DFT results

Formula; Symmetry; Theory; Volume by a learned potential, on a structure that it relaxed and DFT didn't [Å³ per atom]; Formation energy by a learned potential, on a structure that it relaxed and DFT didn't [eV per atom]; Energy above rivals by a learned potential, on a structure that it relaxed and DFT didn't [meV per atom]
orthorhombic AlSiCN; Pmn2₁; a learned potential, on a structure that the potential relaxed and DFT didn't; 10.33; -0.941; 54
tetragonal rhenium osmium silicide (ReOsSi₃); I4mm; a learned potential, on a structure that the potential relaxed and DFT didn't; 12.99; -0.196; 192
tetragonal magnesium nickel germanide (MgNi₄Ge₂); P4₂/mnm; a learned potential, on a structure that the potential relaxed and DFT didn't; 13.21; -0.297; 91
orthorhombic lanthanum vanadium gallium antimonide (LaV₃Ga₂Sb₂); Fmmm; a learned potential, on a structure that the potential relaxed and DFT didn't; 19.77; -0.382; 193
rhombohedral barium copper manganese oxide (BaCu₂MnO₆); R3̄; a learned potential, on a structure that the potential relaxed and DFT didn't; 13.40; -1.459; 111